Simulation summary

Q: What does DFT (LDA) give for Pb4CdS2Se3 [R-3m]?
A: The hole effective mass mh* harmonically averaged over directions is 0.192 mₑ.

Q: What does r2SCAN-L give for In2BaB2O7 [Cmcm]?
A: The calculated band gap is 3.1 eV.

Q: What does DFT-HSE06 give for Mg2SrSb2O8 [P-3]?
A: The atomic volume is 17 Å³/atom.

Task: estimate the DFT-r2SCAN result for CuAg2PO4 [P1].
Answer: calculated Eg (direct) 1.194 eV

Task: estimate the HSEsol result for TlHBr2 [I4/mcm] (+4.5% [110]/[001] shear strain).
Answer: calculated band gap 3.3 eV

Task: estimate the WC result for CoMo2Ge [F-43m] (in the unit cell of Fe2CoGe).
Answer: electronic DOS in a window of about ±0.2 eV centered on the Fermi energy 0.857 states/eV per atom, ⟨vF⟩ 2.603 10⁵ m/s, spin polarisation in the vicinity of the Fermi level 18.53 % and maximum atom-resolved spin moment 0.235 μB

Task: estimate the HSE06+D3 result for Si2H8N2 [P21/c] (at p = 2 GPa).
Answer: atomic volume 9 Å³/atom

Q: What does DFT-HSE06 give for Ag4Co3Sr2 [Fmmm] (remark: not the ground state; doubtful)?
A: The atomic volume is 21 Å³/atom.

Q: What does MACE-MPA-0 (machine-learned potential) give for OsNb2 [P-3m1]?
A: The bulk modulus B is 305 GPa.

Q: What does DFT-r2SCAN give for RuCoTi2Si2 [R3m]?
A: The electronic DOS in a window of about ±0.2 eV centered on the Fermi energy is 0.610 states/eV per atom.

Q: What does PET-OMat-S (machine-learned potential) give for NiIrFeNb [Pmmm]?
A: The atomic volume is 14 Å³/atom.

Q: What does vdW-DF-C09 give for FeHf5 [C2/m] (remark: doubtful: it includes the strain energy of another functional's geometry)?
A: The E_form is 0.0 eV per atom.